According to r2SCAN+rVV10, KBa2AlTe4 (Pnma) has a volume of 37.2 Å³/atom.
At the r²SCAN level, ZnGaRhO4 (Imma) shows an electronic permittivity by r2SCAN of 5.12.
As measured, TaSi2 (P6222) has a formation enthalpy of -116 kJ/mol (298 K). According to r²SCAN, TaSi2 (tantalum disilicide) (Cccm) has a formation energy of -0.38 eV/atom.
According to r²SCAN, SrLa2O4 (Pnma) has a static dielectric constant of 28.8.
According to r²SCAN, the (11-21) surface of Dy3NiAl3Ge2 (P-62m) (no spin) has a surface energy of 1.31 J/m2.
At the G0W0 from r2SCAN level, Sn2Sb (P-3m1) shows a lifetime of electrons at 2 eV by G0W0 of 9.3 fs, an inelastic mean free path of electrons at 2 eV by G0W0 of 14.2 nm, an inelastic mean free path of electrons at 5 eV by G0W0 of 3.6 nm, a lifetime of holes at 2 eV by G0W0 of 7.6 fs and an inelastic mean free path of holes at 2 eV by G0W0 of 8.1 nm.
According to Meep, on r2SCAN+rVV10 with the gap of HSE06, ordered In0.8Al0.2N (Cmc21) has a wire-grid extinction ratio at 193 nm of 42.7 dB and a wire-grid transmittance at 193 nm of 27 %.
At the r2SCAN+rVV10 level, the (10-10) surface of La3TeI7 (P3m1) shows a surface energy of 0.34 J/m2.
At the r²SCAN level, the (11-22) face of NbN (niobium nitride) (P-62m) shows a surface energy of 2.54 J/m2.
At the Boltzmann equation in PET-MAD, on a structure that the potential relaxed and DFT didn't, with Rb's mass set to 223 level, Rb2Si4O9 (P-1) (temperature: 300, mass of: Rb, mass: 223.0) shows a mean lattice thermal conductivity at 300 K by the Boltzmann equation in a learned potential, with one element's mass changed of 0.99 W/(m K), a lattice thermal conductivity in its best direction at 300 K by the Boltzmann equation in a learned potential, with one element's mass changed of 1.36 W/(m K), a lattice thermal conductivity in its worst direction at 300 K by the Boltzmann equation in a learned potential, with one element's mass changed of 0.33 W/(m K), a ratio of the best direction's lattice thermal conductivity to the worst's at 300 K by the Boltzmann equation in a learned potential, with one element's mass changed of 4.06, a mean lattice thermal conductivity with one isotope of each element at 300 K by the Boltzmann equation in a learned potential, with one element's mass changed of 0.99 W/(m K) and a mean width of the phonons, as a share of their frequency, at 300 K by the Boltzmann equation in a learned potential, with one element's mass changed of 3.72 %.
At the derived from displacements and Berry phases for the dielectric response (r2SCAN) level, Sr2Ru3O8 (C2/m) shows a lowest polar vibration of 126 cm⁻¹.
According to r²SCAN, tetragonal diplatinum silicide has a bulk modulus of 228 GPa.